Simulation summary

* intermetallic Co4HfV3 [Im-3m]: HSE06 K0 159 GPa
* Rb2AuBi [Cmcm]: PBEsol K0 14 GPa
* Zr3Au2In [P4/mmm]: HSE06 K0 123 GPa
* intermetallic RhNiCu [P3m1]: MACE-MPA-0 (machine-learned potential) K0 184 GPa
* intermetallic In4LaY [F-43m]: PET-MAD-S 1.6 (machine-learned potential) K0 62 GPa
* copper mercury gallium sulfide CuHg2GaS4 [I-4]: PET-OMAD-S (machine-learned potential) K0 69 GPa
* intermetallic CsRb2Au3Bi2 [R-3m]: PET-OMAD-S+D3(BJ) (machine-learned potential) K0 27 GPa
* calcium lanthanum iron carbide CaLa3Fe4C4 [I4mm]: PBEsol K0 72 GPa
* lithium cadmium tin sulfide Li2CdSnS4 [I-42m]: PET-OMAD-S (machine-learned potential) K0 40 GPa
* In4NPAs2 [P-42m]: LDA K0 75 GPa
* chalcopyrite ZnGeN2: PBEsol K0 183 GPa
* intermetallic MnFe2Pd [I4/mmm]: MACE-MPA-0 (machine-learned potential) (remark: not the ground state; doubtful: it relaxed to a cell whose proportions differ from the given one's by over 8%) K0 144 GPa
* rubidium calcium tantalum oxide RbCa2TaO5 [Immm]: PBEsol K0 117 GPa
* V6CN5 [P-3m1]: PET-OMat-S (machine-learned potential) K0 287 GPa
* Ti2Sn3S10 [P-3m1]: HSE06+D3(BJ) K0 46 GPa
* vanadium platinum nitride V3PtN [Pm-3m]: LDA K0 286 GPa